Computed values

compound & space group & functional & volume [Å³ per atom] \\
\hline
Pt2 Sb1 Sn1 & Pmmn & DFT-r2SCAN & 20.6 \\
Al1 Sn1 Zr6 & P$\bar{6}$m2 & DFT-r2SCAN & 21.7 \\
F1 Na1 O7 Sr7 & P2$_{1}$3 & DFT-PBEsol & 16.7 \\
Cu5 Ga5 N2 O10 & P2/m & r2SCAN+U+rVV10 & 12.2 \\
As1 Ge1 In1 O6 & P4$_{2}$nm & r2SCAN+rVV10 & 10.2 \\
Be2 K2 Te4 Zn1 & Pnma & r2SCAN+rVV10 & 28.6 \\
Cs1 F1 Rb2 Se1 & Pna2$_{1}$ & DFT-r2SCAN & 33.9 \\
Na3AsO3S & R3c & r2SCAN+rVV10 & 15.4 \\